scalar-relativistic ωB97M-V predicts that an isolated pair of neutral Mg and Os atoms (lowest electronic state found, head-on collision, by centre-of-mass energy) (remark: not checked against measurements) has a minimum internuclear distance at a collision energy of 300 eV of 0.774 Å, a minimum internuclear distance at a collision energy of 1000 eV of 0.546 Å and a minimum internuclear distance at a collision energy of 3000 eV of 0.3776 Å.
HSE06 on r²SCAN geometries gives an O atom (bonded to 1 In, 1 Ga and 1 Zn; 3.47 Å from the defect) at interstitial H (charge -1; as a hydroxyl; nearest metals Ga at 2.4 Å, Ga at 2.5 Å, Zn at 2.5 Å, Ga at 2.6 Å and In at 2.7 Å) in a-InGaZnO4 obtained at a quenching rate of 3 K ps⁻¹ (remark: such values missed their lab check; a learned potential made the glass; metals trap two of the electrons, and in HSE06 such forms are almost never as stable as charge +1; includes a lasting rearrangement of the glass) a ¹⁷O quadrupolar coupling constant C_Q of -4.81 MHz.